Calculated properties

Within DFT (PBEsol), Zn3InGaO6 in R3m (+3.6% biaxial strain in the (0001) plane) is found to have a strain normal to the (0001) plane of -3.257 %. Within PBE+U, monoclinic cadmium chromium fluoride (CdCrF5) in C2/c is found to have a volume of 14.7 Å³ per atom.